MnNi5Al in P4/mmm; DFT-PBEsol (remark: not the ground state); average DOS within approximately ±0.4 eV of the Fermi level 1.050 states/eV per atom; arithmetic mean of the Voigt and Reuss shear moduli 63.53 GPa; Young's modulus E in the Hill approximation 169.2 GPa; largest local spin magnetic moment μ<sub>spin</sub> 2.655 Bohr magnetons; Poisson's ratio (Voigt–Reuss–Hill average) 0.332; aggregate compressional wave velocity V<sub>P</sub> 5.775 km s⁻¹